At the DFT-HSE06 level, the (100) surface of Fe5Co3 [I4/mmm] (4.0 Å film) shows an electron work function of 4.82 eV.

At the DFT-PBEsol level, the RhIn2 (101) surface [I4/mcm] (10.7 Å thick) shows an electron work function of 4.43 eV.